{"compound": "ScIr2Ga7", "space_group": "Fmmm", "system": "Al_Ga (4-fold site), site fraction 1/21", "method": "vdW-DF2", "density of states within about 0.4 eV of the Fermi level [states/eV per atom]": 0.427}
{"compound": "Pd3Se2", "space_group": "R3", "system": "P substituting for Se, 1 in 14", "method": "hybrid DFT (HSE06)", "density of states within about 0.4 eV of the Fermi level [states/eV per atom]": 0.311}
{"compound": "TiAl2", "space_group": "Cmmm", "system": "Pt substituting for Al (site 1 of 3), 1 in 24", "method": "r2SCAN+SOC", "density of states within about 0.4 eV of the Fermi level [states/eV per atom]": 0.461}
{"compound": "MoTi2Al3", "space_group": "Pm", "method": "DFT (PBEsol)", "density of states within about 0.4 eV of the Fermi level [states/eV per atom]": 0.763}